Simulation summary

Compound & Symmetry & System & Functional & Remark & Result \\
\hline
the gas-phase dissociative ionization e⁻ + BMe2(OMe) → BMe(OMe)⁺ + CH3 + 2 e⁻ & - & - & PBE0-D3(BJ)//ωB97X-D3(BJ) & not checked against measurements & thermochemical reaction threshold ΔE(0 K) 10.04 eV \\
amorphous In-Zn oxide (In:Zn = 1:2) & - & In atom (neighbours O at 2.13, 2.14, 2.15, 2.15, 2.27 and 2.36 Å; nearest metal Zn at 3.08 Å; 6.1 Å from the defect) at an O vacancy holding one H (charge 0; as H on metal; the missing O was bonded to 4 Zn; nearest metals Zn at 1.7 Å, Zn at 1.8 Å, Zn at 2.3 Å, Zn at 3.2 Å and Zn at 3.4 Å) & r2SCAN & a learned potential made the glass; this form is never the stable one in HSE06 & local s spin magnetization inside the PAW sphere 0.001 electrons; p contribution to the atom's net spin in its projector augmented-wave (PAW) sphere 0.000 electrons; d contribution to the atomic spin moment inside the PAW sphere 0.000 electrons \\
missing O atom near the interface of amorphous La$_2$O$_3$ with amorphous SiO$_2$ & - & 1.8 Å into the amorphous La2O3 from interface 1, total charge +1, reaction: H in the O vacancy → the vacancy + H on a nearby anion & r2SCAN + transition-state theory with a kT/h prefactor & one path at one site in one model; a lower spin state wasn't relaxed; not checked against measurements & log₁₀ of the forward reaction rate (s⁻¹) including zero-point energy at 125 °C -18.3; log₁₀ of the forward reaction rate (s⁻¹) including zero-point energy at 400 °C -5.3 \\
CuAl$_2$ (copper dialuminide) & I4/mcm, No. 140 & boron in an interstitial position, most favorable position, B surrounded by 5 Al and 2 Cu atoms, supplied by B$_2$H$_6$ decomposition with H$_2$ evolution & r2SCAN+rVV10 on rescaled r2SCAN geometries & not checked against measurements & dissolution energy neglecting zero-point vibrations 1.15 eV; ZPE-corrected solution energy (ZPE from r2SCAN) 0.81 eV \\